PET-OMat-S (machine-learned potential) gives PbBeZnSe3 [P3m1] a frequency of the lowest Γ-point optical mode (negative values denote imaginary frequencies) of 22.84 cm^-1.